{"compound": "CrIr2Na2S6", "space_group": "C2/m, #12", "method": "r2SCAN", "total magnetic moment per atom [μB/atom]": 0.19}
{"compound": "CaY4Se5", "space_group": "R-3m", "method": "r2SCAN", "G [GPa]": 36.0, "Young's modulus [GPa]": 93.0, "Poisson ratio": 0.29, "calculated density [g cm⁻³]": 5.41, "K [GPa]": 74.4, "universal anisotropic index": 2.7}
{"compound": "F5NiSr", "space_group": "P212121, #19", "method": "r²SCAN+U", "m_e* [m0]": 17.00}
{"compound": "Ba2O6ReTb", "space_group": "Fm-3m, #225", "method": "r2SCAN", "absorption cross section per particle volume (C_abs/V) for a small sphere immersed in water, 400 to 700 nm [μm²/μm³]": 0.27, "absorption cross section per particle volume (C_abs/V) for a small sphere immersed in water, 700 to 1350 nm [μm²/μm³]": 9.9}
{"compound": "NiPtAl", "space_group": "I4mm", "method": "r2SCAN", "D(E_F) [per eV per atom]": 0.42}
{"compound": "Mn2PdPt5", "space_group": "Pbam, #55", "method": "r2SCAN", "total magnetic moment per atom [μB/atom]": 1.16}
{"compound": "Ca2CuPt3", "space_group": "P63/mmc, #194", "method": "r2SCAN", "dip position in the reflection spectrum [nm]": 550, "reflectivity at the dip wavelength [%]": 51}
{"compound": "Rb2S4UY", "space_group": "P2/m, #10", "method": "r²SCAN+rVV10", "formation enthalpy [eV per atom]": -1.96}
{"compound": "Ca2Ga4Ni5", "space_group": "Fmmm, #69", "method": "r2SCAN", "mean atomic volume [Å3/atom]": 16.0}
{"compound": "MgSn3", "space_group": "Pm-3m, #221", "method": "r2SCAN", "plasma energy ħω_p [eV]": 7.29, "Fermi velocity v_F (rms) [×10⁵ m/s]": 12.3, "product of electrical resistivity ρ and carrier mean free path λ [×10⁻¹⁶ Ω m²]": 12.0}
{"compound": "Ca5Pd6Sn", "space_group": "Immm", "method": "r2SCAN", "real part ε_1 of the complex permittivity for 633 nm light": -8.2, "ε″(633 nm)": 8.9}
{"compound": "Mo4Ti5Zn", "space_group": "P4/mmm, #123", "method": "r2SCAN", "absorption cross section per particle volume (C_abs/V) for a small sphere immersed in water, 400 to 700 nm [μm²/μm³]": 13, "absorption cross section per particle volume (C_abs/V) for a small sphere immersed in water, 700 to 1350 nm [μm²/μm³]": 4.9}